PBE0-D3(BJ)/SMD//B3LYP-D4 predicts that Si–N bond rupture upon NH3 attack on the silicon nitride model compound Si(NH2)3-NHSiH3 in aqueous media (microsolvated by 3 extra waters, 1 mol/L etchant, associative route) (remark: this method missed its lab check; the change with temperature is unreliable; ωB97M-V's Si-N barriers are far below those from measured etch rates) has a per-bond log10 TST rate (rate in s⁻¹) for 1 M etchant at T = 80 °C of -3.5.
ωB97M-V/C-PCM//B3LYP-D4 predicts that the aqueous cleavage of the Si-O bond of Si(OH)-O at a corner of the prism Si6O9, on the edge between its two triangles, whose other corners bear H (a cluster model of SiO2) by HF2⁻ (3 further explicit waters, etchant at 1 mol/L, associative path) (remark: this method missed its lab check; the change with temperature is unreliable) has a per-bond log10 TST rate (rate in s⁻¹) for 1 M etchant at T = 80 °C of 2.1.
LC-ωPBE-D3(BJ)/SMD//B3LYP-D4 predicts that hydrolytic cleavage of the indium–nitrogen bond of the InN model compound InCl2(H2O)-NH2 by H3O⁺ in aqueous acid (3 additional explicit water molecules, 1 M etchant, hydrolysis) (remark: this method missed its lab check; the change with temperature is unreliable; the metal has fewer neighbors than in many solids, so may react far more easily than its film; the metal may hold too few waters; ωB97M-V's barriers on metals are below measured ones) has a per-bond log10 TST rate (rate in s⁻¹) for 1 M etchant at T = 80 °C of 3.4 and a per-bond log10 TST rate (rate in s⁻¹) for 1 M etchant at T = 160 °C of 5.1.
PBE0-D3(BJ)/SMD//B3LYP-D4 predicts that the aqueous cleavage of the Si-F bond of Si(SiH3)3-F (a cluster model of silicon after a halogen's etch) by water (helped by NH4⁺) (direct mechanism with no adduct intermediate, 3 additional explicit waters, etchant concentration 1 mol/L) (remark: this method missed its lab check; the change with temperature is unreliable) has a per-bond log10 TST rate (rate in s⁻¹) for 1 M etchant at T = 80 °C of -0.9.
LC-ωPBE-D3(BJ)/SMD//B3LYP-D4 predicts that the aqueous cleavage of the Ga-P bond of Ga(OH)2(H2O)-PH2 (a cluster model of GaP) by acid hydrolysis with H3O⁺ (6 further explicit waters, etchant at 1 mol/L, hydrolysis) (remark: this method missed its lab check; the change with temperature is unreliable; the metal has fewer neighbors than in many solids, so may react far more easily than its film; the metal may hold too few waters; ωB97M-V's barriers on metals are below measured ones) has a per-bond log10 TST rate (rate in s⁻¹) for 1 M etchant at T = 80 °C of 4.2 and a per-bond log10 TST rate (rate in s⁻¹) for 1 M etchant at T = 160 °C of 5.8.
LC-ωPBE-D3(BJ)/SMD//B3LYP-D4 predicts that the cleavage of the Ge-H bond in GeH(GeH3)2-H (Ge cluster model) by aqueous HF2⁻ (no further explicit waters, etchant at 1 mol/L, direct path with no adduct) (remark: this method missed its lab check; the change with temperature is unreliable; with so few waters the separated reactants lie too high, so the etchant seems too reactive; ωB97M-V's barriers for Ge and SiGe are far above those from measured etch rates) has a per-bond log10 TST rate (rate in s⁻¹) for 1 M etchant at T = 80 °C of -8.0.
ωB97M-V/C-PCM//B3LYP-D4 predicts that the wet-etch step in which aqueous HF2⁻ cleaves SiF3-H at the Si-H bond (microsolvated by 3 extra waters, 1 mol/L etchant, associative route) (remark: this method missed its lab check; the change with temperature is unreliable; rough, as its top isn't a saddle) has a per-bond log10 TST rate (rate in s⁻¹) for 1 M etchant at T = 80 °C of 6.4.
LC-ωPBE-D3(BJ)/SMD//B3LYP-D4 predicts that the Ge(GeH3)(OH)2-GeH3 + HF reaction in water (Ge-Ge cleavage, Ge cluster model) (microsolvated by 3 extra waters, 1 mol/L etchant, associative route) (remark: this method missed its lab check; the change with temperature is unreliable; ωB97M-V's barriers for Ge and SiGe are far above those from measured etch rates) has a per-bond log10 TST rate (rate in s⁻¹) for 1 M etchant at T = 80 °C of -10.3.